## a-Ca0.59Zr0.2Ti0.16P0.05
r2SCAN results
remark: a learned potential made the glass; the alloy has partly unmixed
phonon heat capacity Cv(500 K) in the harmonic approximation: 0.481 J/g·K
phonon heat capacity Cv(600 K) in the harmonic approximation: 0.483 J/g·K